First-principles data

compound; functional; remark; highest phonon wavenumber at q = 0 (without LO–TO splitting) [1/cm]
Heusler GaCo2Fe; HSE03; without LO-TO splitting; 254